Calculated properties

Compound & Space group & System & Method & Remark & Result \\
\hline
Ba4SnSi3Ge4 & P1 & - & DFT (r2SCAN) & - & average distance between Sn and its 3 nearest neighbours 2.713 Å \\
B1 chromium mononitride & - & - & rMS-RPBEl & not the ground state & net magnetic moment μ 1.5 Bohr magnetons per atom \\
AgCu7Sr2As4 & C2/m & near configuration & DFT (PBEsol) & - & DOS near EF (about ±0.4 eV) 0.253 states/eV per atom; defect pairing energy (negative when pairing is favourable) 0.019 eV \\
Cd4SSeTe2 & P-4m2 & neutral Te-on-Se antisite, 32-atom cell, from the pure elements & vdW-DF2 & doubtful: it includes the strain energy of another functional's geometry & E_form 0.7 eV \\
SnGeSi(010) & Imma & 4.2 Å thick hydrogen-passivated film & DFT-LDA & - & CBM depth below vacuum 3.6 eV \\
Nb3Se & Pm-3n & - & GFN1-xTB (tight binding) & - & DOS near EF (about ±0.4 eV) 2.518 states/eV per atom \\
RhFrF6 & R-3 & - & hybrid DFT (HSE06) & - & maximum local spin moment 1.201 μB \\
InAg5 & R3m & In-site Hg, 1 out of 4 & r2SCAN+rVV10+SOC & doubtful: it includes the strain energy of another functional's geometry & energy of substitution -0.1 eV \\
Hf2Sb(001) & I4/mmm & 4.7 Å thick & DFT (r2SCAN) & - & specific surface energy 2.4 J/m2 \\
Pb2SSe & Pmn21 & - & DFT (r2SCAN) & - & CBM effective mass 0.17 m_e \\
La5Pb3Sb & P63/mcm & - & hybrid DFT (HSE06) & - & DOS near EF (about ±0.4 eV) 0.497 states/eV per atom \\
Ge2OF4 & Cc & neutral H interstitial defect, 28-atom simulation cell, with respect to the elemental phases & SevenNet-0 (machine-learned potential) & doubtful: it includes the strain energy of another functional's geometry & E_form 0.4 eV \\
NbHfCN(11-20) & P3m1 & 4.7 Å thick & DFT (PBEsol) & - & WF 3.9 eV \\
VBr2I & Cmcm & - & r2SCAN+D3(BJ)-ATM & doubtful: the cells may differ in a second way, such as a distortion that only some of them made, so their differences needn't come from the stated change & DOS near EF (about ±0.4 eV) 0.403 states/eV per atom; spin polarisation near the Fermi level 98.83 % \\
Sc3Rh7P4 & C2/m & neutral P vacancy (5-fold site), 28-atom cell, from the pure elements & r2SCAN+D3(BJ)-ATM & doubtful: it includes the strain energy of another functional's geometry & E_form 3.7 eV \\
AgCu5Ti4 & Cmmm & - & DFT (r2SCAN) & - & mass per unit volume 7.168 g/cm³; mean NN distance 2.608 Å; unit-cell parameter a 4.417 Å; b lattice parameter 14.66 Å; unit-cell edge length c 4.416 Å; average distance between Cu and its 14 nearest neighbours 2.798 Å \\